DFT results

| Formula | Space group | Case | Theory | Lowest optical phonon at the zone centre (negative if imaginary) [cm⁻¹] |
|---|---|---|---|---|
| CsRb2Ir3S6 | Cm | ε_biax = +2% in the (001) plane, all other strains zero | DFT-HSE06 | 63.48 |